DFT results

HfO2 (polar orthorhombic Pca2₁) doped with Li on 6.25% of the cation sublattice and charge-balanced by vacancies on 4.69% of O sites, stress-free, one quasi-random Hf30Li2O61 cell, lowest unconstrained path found for polarization reversal in 32 formula units
functional: DFT-PBEsol
remark: not checked against measurements
switching barrier E_b: 13.4 meV per formula unit

Hf0.5Zr0.5O2 (polar orthorhombic Pca2₁) doped with Ba on 3.12% of the cation sublattice and charge-balanced by vacancies on 1.56% of O sites, (111) film at -1% biaxial strain, one quasi-random Zr16Hf15BaO63 cell, uniform polarization reversal with the polar and spacer layers swapping roles
functional: HSE06 on r²SCAN+rVV10 geometries
remark: not checked against measurements
switching barrier E_b: 55.6 meV per formula unit

polar orthorhombic (Pca21) HfO2 with Y on 3.12% of the cation sites and H on 1.56% of the anion sites, stress-free, one quasi-random Hf31YO63H cell, uniform polarization reversal with oxygen crossing the cation planes, through Pbcm
functional: r²SCAN+rVV10
remark: not checked against measurements
switching barrier E_b: 163.7 meV per formula unit
energy of the switched state relative to the initial state, with the dopant sites unchanged: -0.1 meV per formula unit
½ΔP on switching, c-axis component: 67.4 μC cm⁻²

wurtzite AlN with Ca on 6.25% of the cation sites and compensating vacancies on 2.08% of the N sites, stress-free, one quasi-random Al45Ca3N47 cell, uniform polarization reversal through the layered hexagonal structure
functional: DFT (r2SCAN)
remark: not checked against measurements
switching barrier E_b: 196.3 meV per formula unit
energy of the switched state relative to the initial state, with the dopant sites unchanged: -3.8 meV per formula unit
½ΔP on switching, c-axis component: 124.4 μC cm⁻²

Ca-Hf co-doped wurtzite Al0.67Sc0.33N with 4.17% Ca and 4.17% Hf on the cation sites, stress-free, one quasi-random Al28Sc16Hf2Ca2N48 cell, lowest unconstrained path found for polarization reversal in 48 formula units
functional: DFT-PBEsol
remark: not checked against measurements
switching barrier E_b: 27.7 meV per formula unit

polar o-HfO2 co-doped on the cation sublattice with La (9.38%) and V (9.38%), stress-free, one quasi-random Hf26La3V3O64 cell, uniform polarization reversal with oxygen crossing the cation planes, through Pbcm
functional: HSE06 on r²SCAN+rVV10 geometries
remark: not checked against measurements; the polar phase is strongly distorted
switching barrier E_b: 165.3 meV per formula unit

w-ZnO with 4.17% Se on the anion sublattice, stress-free, Zn48O46Se2 cell, uniform polarization reversal through the layered hexagonal structure
functional: DFT (r2SCAN)
remark: not checked against measurements
switching barrier E_b: 154.0 meV per formula unit
energy of the switched state relative to the initial state, with the dopant sites unchanged: 0.0 meV per formula unit
½ΔP on switching, c-axis component: 83.0 μC cm⁻²

Ca-Ti co-doped wurtzite AlN with 16.7% Ca and 16.7% Ti on the cation sites, (0001) film at -2% biaxial strain, one quasi-random Al32Ca8Ti8N48 cell, uniform polarization reversal through the layered hexagonal structure
functional: DFT (r2SCAN)
remark: not checked against measurements
switching barrier E_b: 485.9 meV per formula unit
energy of the switched state relative to the initial state, with the dopant sites unchanged: -5.1 meV per formula unit
½ΔP on switching, c-axis component: 128.7 μC cm⁻²